{"formula": "Cu substituting for Si near the interface between SiO2 and Si(001)", "case": "3.6 Å on the silicon side of interface no. 1", "xc": "HISS", "remark": "one site in one model; shallow levels aren't counted", "ground-state charge state in the p-type limit (E_F at the Si VBM) [e]": 1, "charge state of lowest formation energy at the Si conduction band minimum [e]": -2}